Simulation summary

crystal	case	theory	remark	Ti 2p3/2 CLS relative to the substrate component [eV]
bare TiSi2 (001) substrate (C54 phase)	surface Ti atom (bonded to H and 8 Si, and to C and Mg of the adsorbate; level with the adsorbate-free surface's top heavy atom) beside intact adsorbed MgCp2, coverage 0.64 per nm²	RPBE ΔSCF on r2SCAN+rVV10 geometries	its lab check passed, but had no case like this; the thin slab distorts; the surface is metastable, as it has a lower form; partly dissociated, with a bond stretched by over 18%	0.57
bare TiN(100)	surface Ti atom (bonded to 5 N, and to 2 C of the adsorbate; 0.1 Å below the adsorbate-free surface's top heavy atom) beside intact adsorbed C2H4, coverage 0.86 per nm²	PBEsol ΔSCF on r2SCAN+rVV10 geometries	its lab check passed, but had no case like this	0.05